With DFT (PBEsol), we obtain for a single Mo atom adsorbed at an A-type, square-microfaceted step of Zr(0001) (remark: the same calculation in r2SCAN+rVV10 missed its lab check on barriers) a hopping barrier along the step's foot of 0.818 eV, a barrier for descending the step by a hop, from its upper edge of 0.073 eV and a barrier for descending the step by exchange, from its upper edge of 0.073 eV.

With DFT (PBEsol), we obtain for a single Mo atom adsorbed at an A-type, square-microfaceted step of Zn(0001) (remark: the same calculation in r2SCAN+rVV10 missed its lab check on barriers; the adatom is metastable, as it's lower once it enters or rearranges the surface; the adatom is partly embedded, or the surface buckles under it; probably depends on the cell's size; functionals disagree on its spin) a hopping barrier along the step's foot of 0.942 eV.